Computed values

According to PBEsol ΔSCF on r2SCAN+rVV10 geometries, a surface Ru atom (bonded to H and 9 Ru; level with the adsorbate-free surface's top heavy atom) beside intact adsorbed SiH2(NEt2)2 on bare Ru(0001) surface (coverage 0.63 per nm²) (remark: its lab check passed, but had no case like this; at best metastable, as a reacted form is lower) has a Ru 3d5/2 BE (vs. E_F, one-point calibration to experiment) of 279.69 eV and a ΔBE(Ru 3d5/2) vs. the substrate peak of -0.30 eV.